Crystal; Symmetry; System; Functional; Remark; Result; observed
trigonal N5Ta3TiV; P3m1, No. 156; -; DFT-r2SCAN; -; density of states within about 0.2 eV of the Fermi energy 0.281 states/eV per atom; -
cubic CN3Zr4; Pm-3m, No. 221; -; DFT-PBEsol; -; density of states within about 0.2 eV of the Fermi energy 0.287 states/eV per atom; -
trigonal Al2Mg2SeTe4; P-3m1, No. 164; -; rVV10; without LO-TO splitting; ω_max(Γ) 389 1/cm; -
hexagonal BaOPoZn; P63mc, No. 186; -; PET-MAD-S 1.6 (machine-learned potential); -; "shear modulus (VRH average) 24.48 GPa; Hill Young's modulus EH 62.63 GPa; second-order elastic constant C11 89.55 GPa; second-order elastic constant C12 40.88 GPa; second-order elastic constant C13 25.18 GPa; second-order elastic constant C33 71.16 GPa"; -
rhombohedral O18Se5Te3; R3, No. 146; -; r2SCAN+D3(BJ); -; volume per atom 12.9 Å³ per atom; -
Sr2KTl3O4; Cm; -; MACE-MPA-0+D3(BJ) (machine-learned potential); -; "vt (polycrystal) 1.426 km s⁻¹; elastic Debye temperature θD 172.0 K"; -
trigonal CaO8Zn7; P3m1, No. 156; +1.5% (10-10) biaxial strain; DFT-PBEsol; -; calculated minimum direct energy gap 0.959 eV; -
In2Al2PSbAs2; Pm; -; DFT-PBEsol; -; electron effective mass 0.07 m_e; -
rhombohedral GaO2V; R-3m, No. 166; -; DFT-HSE06; doubtful: a missing or small moment may come from starting with too little spin, or none; calculated electronic band gap 0.00 eV; -
A-type yttria; -; -; GW (G0W0 from r2SCAN); -; calculated electronic band gap 6.03 eV; Y2O3 (Ia-3): band gap = 5.6 eV (approximate value)
tetragonal NiWZr2; P4/mmm, No. 123; -; DFT-HSE06; -; "density of states within about 0.2 eV of the Fermi energy 0.660 states/eV per atom; Fermi-surface average of vF 4.582 10⁵ m/s"; -
cubic AlLaYZn; F-43m, No. 216; -; DFT-HSE06; -; "second-order elastic constant C44 55.12 GPa; νH 0.219; polycrystalline longitudinal sound velocity 4.566 km s⁻¹; vt (polycrystal) 2.738 km s⁻¹; elastic Debye temperature θD 306.4 K"; -
Ba2Au2Sn; Immm; -; mBEEF; -; density of states within about 0.2 eV of the Fermi energy 0.287 states/eV per atom; -
VSnS2Se2; P-3m1; -1% biaxial strain in the (0001) plane; rVV10; -; lattice strain perpendicular to the (0001) planes 0.892 %; -
monoclinic S3Te2Zn5; C2, No. 5; uniaxial [010] strain of +3%; Stillinger-Weber (force field); -; volume per atom 23.5 Å³ per atom; -
rhombohedral NaRhSe2; R-3m, No. 166; -; MACE-MPA-0 (machine-learned potential); -; volume per atom 21.1 Å³ per atom; -